Computed values

With r2SCAN meta-GGA, we obtain for C3S2Ta4 (space group R3m) a total magnetic moment per atom of 0.00 μB/atom.